Simulation summary

According to r2SCAN on HSE06 geometries, Sc on Hf's site next to a vacancy of O in monoclinic HfO2 (P21/c) (charge 0, spin 1/2, on the O site with 3 Hf at a mean 2.08 Å, about C1 symmetry, nucleus: Sc with 6 O at 2.05 to 2.23 Å, part of the defect, 4.1 Å from the atom with the most spin) (remark: transition-metal guests' couplings missed their lab check) has a ⁴⁵Sc isotropic hfc constant of 59.6 MHz and a b(⁴⁵Sc) (where A∥ = a + 2b) of 9.03 MHz.
At the PBEsol on HSE06 geometries level, the Sc_Hf-Y_Zr complex in HfZrO4 (Pc) (polar orthorhombic phase, Hf and Zr in alternate (001) planes, charge -1, spin 1/2, about C1 symmetry, nucleus: Sc with 7 O at 2.11 to 2.33 Å, part of the defect, 2.12 Å from the atom with the most spin) (remark: transition-metal guests' couplings missed their lab check; this charge is never the stable one) shows a ⁴⁵Sc isotropic hfc constant of -10.7 MHz and a b(⁴⁵Sc) (where A∥ = a + 2b) of 0.15 MHz.
At the PBEsol on HSE06 geometries level, the Sc_Al-Y_Al complex in AlN (charge -1, spin 1/2, about C1 symmetry, nucleus: Sc with 4 N at 2.04 to 2.11 Å, part of the defect and with the most spin) (remark: transition-metal guests' couplings missed their lab check; the orbital term is left out, and may be large) shows a ⁴⁵Sc isotropic hfc constant of 53.5 MHz and a b(⁴⁵Sc) (where A∥ = a + 2b) of 28.6 MHz.